{"formula": "Ag3 Mg3 Sc2", "sg": "R3m", "xc": "DFT (r2SCAN)", "Sc 3d partial density of states at the Fermi level per eV per Sc atom": 1.67, "Ag 4d partial density of states at the Fermi level per eV per Ag atom": 0.063}
{"formula": "Nb6 S8 Sn1", "sg": "P-3", "xc": "DFT (r2SCAN)", "Sn 5s partial density of states at the Fermi level per eV per Sn atom": 0.009, "Sn 5p partial density of states at the Fermi level per eV per Sn atom": 0.15, "Nb 4d partial density of states at the Fermi level per eV per Nb atom": 0.26, "S 3p partial density of states at the Fermi level per eV per S atom": 0.039}
{"formula": "Ru1 Ta1 Zr1", "sg": "Cmcm", "xc": "DFT (r2SCAN)", "Zr 4d partial density of states at the Fermi level per eV per Zr atom": 0.33, "Ta 5d partial density of states at the Fermi level per eV per Ta atom": 0.44, "Ru 4d partial density of states at the Fermi level per eV per Ru atom": 0.17}
{"formula": "At6 Cs2 K1 Th1", "sg": "P4/mmm", "xc": "r²SCAN+rVV10", "Th 6d partial density of states at the Fermi level per eV per Th atom": 3.67, "Th 5f partial density of states at the Fermi level per eV per Th atom": 0.55, "At 6p partial density of states at the Fermi level per eV per At atom": 0.099}
{"formula": "Sb2 Sn1 Sr2", "sg": "P4/mbm", "xc": "r²SCAN+rVV10", "Sr 4d partial density of states at the Fermi level per eV per Sr atom": 0.37, "Sn 5s partial density of states at the Fermi level per eV per Sn atom": 0.065, "Sn 5p partial density of states at the Fermi level per eV per Sn atom": 0.54, "Sb 5s partial density of states at the Fermi level per eV per Sb atom": 0.051, "Sb 5p partial density of states at the Fermi level per eV per Sb atom": 0.47}
{"formula": "BaAg2ZnGa", "sg": "Imm2", "xc": "DFT (r2SCAN)", "Ba 5d partial density of states at the Fermi level per eV per Ba atom": 0.60, "Ag 4d partial density of states at the Fermi level per eV per Ag atom": 0.055, "Zn 3d partial density of states at the Fermi level per eV per Zn atom": 0.010, "Ga 4s partial density of states at the Fermi level per eV per Ga atom": 0.040, "Ga 4p partial density of states at the Fermi level per eV per Ga atom": 1.08}
{"formula": "Ga1 Hg3 I1", "sg": "P1", "xc": "r²SCAN+rVV10", "Hg 5d partial density of states at the Fermi level per eV per Hg atom": 0.007, "Ga 4s partial density of states at the Fermi level per eV per Ga atom": 0.11, "Ga 4p partial density of states at the Fermi level per eV per Ga atom": 0.28, "I 5p partial density of states at the Fermi level per eV per I atom": 0.083}
{"formula": "TaMnSi", "sg": "Amm2", "xc": "DFT (r2SCAN)", "Ta 5d partial density of states at the Fermi level per eV per Ta atom": 0.55, "Mn 3d partial density of states at the Fermi level per eV per Mn atom": 0.74, "Si 3p partial density of states at the Fermi level per eV per Si atom": 0.12}
{"formula": "Sc5Co4In", "sg": "P4/mmm", "xc": "DFT (r2SCAN)", "Sc 3d partial density of states at the Fermi level per eV per Sc atom": 0.30, "Co 3d partial density of states at the Fermi level per eV per Co atom": 0.14, "In 5s partial density of states at the Fermi level per eV per In atom": 0.016, "In 5p partial density of states at the Fermi level per eV per In atom": 0.24}
{"formula": "ordered Ba0.5Sr0.5RhIn2", "sg": "Amm2", "xc": "DFT (r2SCAN)", "Ba 5d partial density of states at the Fermi level per eV per Ba atom": 0.33, "Sr 4d partial density of states at the Fermi level per eV per Sr atom": 0.28, "Rh 4d partial density of states at the Fermi level per eV per Rh atom": 0.45, "In 5s partial density of states at the Fermi level per eV per In atom": 0.046, "In 5p partial density of states at the Fermi level per eV per In atom": 0.42}
{"formula": "B2 Ni1 V1", "sg": "Pnma", "xc": "DFT (r2SCAN)", "V 3d partial density of states at the Fermi level per eV per V atom": 0.85, "Ni 3d partial density of states at the Fermi level per eV per Ni atom": 0.47, "B 2p partial density of states at the Fermi level per eV per B atom": 0.080}
{"formula": "Ba1 Ga1 Pt1 Sr1", "sg": "R3m", "xc": "r²SCAN+rVV10", "Ba 5d partial density of states at the Fermi level per eV per Ba atom": 1.10, "Sr 4d partial density of states at the Fermi level per eV per Sr atom": 0.80, "Pt 5d partial density of states at the Fermi level per eV per Pt atom": 0.38, "Ga 4s partial density of states at the Fermi level per eV per Ga atom": 0.072, "Ga 4p partial density of states at the Fermi level per eV per Ga atom": 1.18}